Crystal & Space group & System & Functional & Remark & Result \\
\hline
monoclinic CaCdSeTe₂Zn & C2, No. 5 & - & LDA & - & mean atomic volume 31.4 Å³/atom \\
hexagonal CSbTi₂ & P6₃/mmc, No. 194 & - & TM & - & mean atomic volume 14.6 Å³/atom \\
tetragonal CaCo₂Ge₂ & I4/mmm, No. 139 & - & GGA-PBEsol & - & density of states N(E) averaged over approximately EF ± 0.2 eV 0.448 states/eV per atom \\
monoclinic BiO₈SbV₂ & P2, No. 3 & +1.5% biaxial strain in the (100) plane & LDA & - & mean atomic volume 14.3 Å³/atom \\
rhombohedral ordered In₀.₅Al₀.₅Se & R3m, No. 160 & - & AM05 & - & mean atomic volume 23.3 Å³/atom \\
trigonal PtS₂SnTe₂ & P3m1, No. 156 & +1% biaxial strain in the (0001) plane & r²SCAN+D3(BJ) & without LO-TO splitting & highest optical phonon frequency at Γ 298 cm-1 \\
NbRh2Hg & I4/mmm & - & r²SCAN & - & density of states N(E) averaged over approximately EF ± 0.2 eV 0.407 states/eV per atom; mean Fermi speed 5.788 10⁵ m/s \\
zinc-blende CoN & - & at 3 GPa & PBEsol+DMFT & - & maximum long-time d-shell magnetic moment in the paramagnetic phase 0.277 μB; maximum instantaneous local moment of a d shell 1.631 μB; quasiparticle mass renormalization 1.439 \\
Sr6SiO8 & Fm-3m & - & HSE & - & theoretical E_gap 2.92 eV \\
NaGaSe2 & I-42d & - & GGA-PBEsol & - & mean atomic volume 26.1 Å³/atom \\
orthorhombic Ga₃Hf₂Ir₃Mg₃Ti & Imm2, No. 44 & +2.4% biaxial strain in the (001) plane & HSE & - & theoretical E_gap 1.42 eV \\
rhombohedral ordered Mg₀.₅Cd₀.₅S & R3m, No. 160 & at 3 GPa & LDA & - & mean atomic volume 22.2 Å³/atom \\